DFT results

ωB97M-V//r2SCAN+rVV10 gives the reaction N-H* + Ru(EtCp)2 → N-Ru(EtCp)* + EtCpH (first ligand exchange) on β-Si3N4(0001) with 6.0 NH2 and 6.0 NH per nm² (1.50 nm² cell) (remark: not checked against measurements) a reactant adsorption energy (negative if bound) of -0.79 eV, a reaction energy after desorption of the gaseous product, relative to the separated reactants of 2.11 eV, an energy of the separated products relative to the separated reactants, at the best site found of 2.03 eV, a reaction energy from separated reactants to adsorbed products, before desorption of 1.77 eV and a desorption energy of the gas-phase product of 0.34 eV. rev-vdW-DF2//r2SCAN+rVV10 predicts that the reaction NH3(g) + CH3* → NH2* + CH4(g) (exchange with a surface group; the molecule's H atom bonds to the surface group's C atom, and the rest of the molecule stays on the surface) at a surface Ga atom on otherwise bare GaN(10-10) surface under −3.0% biaxial strain (neighbouring N capped by H, 1.24 nm² simulation cell) (remark: not checked against measurements) has a reactant adsorption energy (negative if bound) of -1.59 eV, a reaction energy after desorption of the gaseous product, relative to the separated reactants of -0.76 eV, a reaction energy from separated reactants to adsorbed products, before desorption of -0.96 eV and a desorption energy of the gas-phase product of 0.20 eV.